When the band of the antisymmetric deformation of CH3 bonded to N (mixed with the umbrella of CH3 bonded to N; the higher in wavenumber of 2 such; 15 modes per cell) at the reacting site after the step Ti(NMe2)4 → Ti(NMe2)3* + NMe2* on Ru(0001) with hcp-site O at one-quarter-monolayer coverage in a (2×2) arrangement (1.0 nm² per periodic cell) is calculated with r2SCAN+rVV10 (remark: not checked against measurements; the product may have lower forms), the IIR per cell (E ⊥ surface) is 17 km/mol. We ran DFT (PBEsol) on the band of the symmetric Si-C stretch of CH3 bonded to Si (one mode per cell) at the reacting site after the step Hf-O-H* + SiMe3(NMe2) → Hf-O-SiMe3* + HNMe2 (earlier: HfCl4 binds at O-H and loses Cl as HCl, then H2O replaces the grafted group's Cl with OH, releasing HCl (three times)) on low-cristobalite SiO2(101) (single-silanol coverage: 4.9 nm⁻²) (1.6 nm² per periodic cell) (remark: not checked against measurements; another conformer than in r2SCAN+rVV10; a dipole slope is far from the other methods'; the product may have lower forms) and found that its IIR per cell (E ⊥ surface) is 0.0 km/mol. We ran DFT (PBEsol) on the band of the C-C stretch of CH bonded to two C and Co (mixed with the bend of CH bonded to two C and Co; the higher in wavenumber of 2 such; 2 modes per cell) at the reacting site after the step CoCp(CO)2 → Co(C5H5)(CO)* + CO* on bare (110)-oriented Mo (1.1 nm² per periodic cell) (remark: not checked against measurements; the product may have lower forms) and found that its IIR per cell (E ⊥ surface) is 0.1 km/mol. We ran rev-vdW-DF2 on the band of the bend of OH bonded to three Al (the 4th highest in wavenumber of 4 such; 2 modes per cell) at the reacting site after the step O-H* + SiMe3(NMe2) → O-SiMe3* + HNMe2 on surface-hydroxylated α-Al2O3(1-102) with both non-bridging (4.1 nm⁻²) and bridging (4.1 nm⁻²) OH (1.2 nm² per periodic cell) (remark: not checked against measurements; the product may have lower forms) and found that its IIR per cell (E ⊥ surface) is 37 km/mol. When the band of the antisymmetric Mo-O stretch of O bonded to Hf and Mo (2 modes per cell) at the reacting site before the step O-H* + O-MoO2Cl* → (O)2MoO2* + HCl (earlier: MoO2Cl2 binds at O-H and loses Cl as HCl) on hydroxylated monoclinic HfO2(-111), with 2.3 terminal OH and 2.3 bridging OH per nm² (1.3 nm² cell) is calculated with DFT (PBEsol) (remark: not checked against measurements; other bonds also changed, which the equation doesn't show), the IIR per cell (E ⊥ surface) is 37 km/mol. When the band of the bend of SiH bonded to three Si (the higher in wavenumber of 2 such; 2 modes per cell) at the reacting site after the step Ge2H6(g) → GeH3* + GeH3* (at two bonded surface atoms (bare Ge and bare Ge)) on H/Si(110) (H-capped everywhere but the reacting site) (1.3 nm² per periodic cell) is calculated with r2SCAN+rVV10 (remark: not checked against measurements; the product may have lower forms), the IIR per cell (E ⊥ surface) is 0.2 km/mol. We ran r2SCAN+rVV10 on the band of the O-H stretch of hydrogen-bonded OH bonded to Si (one mode per cell) at the reacting site after the step O-H* + SiMe3(NMe2) → O-SiMe3* + HNMe2 on β-Si3N4(0001) (OH: 6.0 nm⁻², NH: 6.0 nm⁻²) (1.5 nm² per periodic cell) (remark: not checked against measurements; the product may have lower forms) and found that its IIR per cell (E ⊥ surface) is 2.7 km/mol. We ran rev-vdW-DF2 on the band of the Al-O stretch of OH bonded to Al and In (mixed with the Al-O stretch of OH bonded to Al and Zn; one mode per cell) at the reacting site after the step O-AlCl2* + H2O → O-AlCl(OH)* + HCl (earlier: AlCl3 monomer binds at O-H and loses Cl as HCl) on amorphous InGaZnO4 surface carrying 6.9 × 10¹⁴ OH/cm² (1.2 nm² per periodic cell) (remark: not checked against measurements; one small patch, and a learned potential made the glass; the product may have lower forms) and found that its IIR per cell (E ⊥ surface) is 1.4 km/mol. When the band of the skeletal bend at N bonded to two C and Ge (mixed with the Ge-N stretch of N bonded to two C and Ge; motion of the slab's own bonds; one mode per cell) at the reacting site after the step SiMe3(NMe2) → SiMe3* + NMe2* on p(2×2) buckled-dimer reconstruction of clean Ge(100) (1.3 nm² per periodic cell) is calculated with DFT (PBEsol) (remark: not checked against measurements; the product may have lower forms), the IIR per cell (E ⊥ surface) is 1.1 km/mol.